| Compound | Space group | Case | Theory | Remark | Result |
|---|---|---|---|---|---|
| tetragonal MgRuSn4 | I4/mcm | r2SCAN-optimized geometry | GGA-PBEsol | - | ballistic conductance per area (across the (001) plane) 0.251 ×10¹⁵ S/m²; ballistic conductance per area (across the (100) plane) 0.118 ×10¹⁵ S/m²; ballistic conductance per area (across the (110) plane) 0.128 ×10¹⁵ S/m²; ballistic conductance per area (across the (101) plane) 0.180 ×10¹⁵ S/m²; ballistic conductance per area (across the (111) plane) 0.168 ×10¹⁵ S/m² |
| CCHCCHC adsorbed on Rh(111) | - | - | optB88-vdW//rev-vdW-DF2 | the same calculation in rev-vdW-DF2 missed its lab check | formation energy (against CH4(g) and H2(g)) 6.02 eV |